[DFT (PBEsol)] Ti4HgPbC2 in P-6m2, no. 187, neutral vacant Ti site (site 2 of 2), 32-atom cell: average outward breathing displacement of the defect's nearest neighbours = 0.094 angstrom, maximum host-atom displacement Δr_max = 0.098 angstrom
[DFT (PBEsol)] eta2-AlCu, Ag incorporated on the Cu sublattice (site 3 of 3), 1 in 15: density of states within about 0.4 eV of the Fermi energy = 0.196 states/eV per atom
[PBE+D3(BJ)] WSeTe in P6_3mc, no. 186, sheet, 3 layers: ⟨d_NN⟩ = 2.602 angstrom, thickness between the outermost atoms = 16.79 angstrom, mean interlayer spacing ⟨d⟩ = 6.636 angstrom
[DFT (PBE)] zinc-blende InBi, (1 1 0) face, 19.4 Å film (remark: doubtful): density of states within about 0.2 eV of the Fermi energy = 0.064 states/eV per atom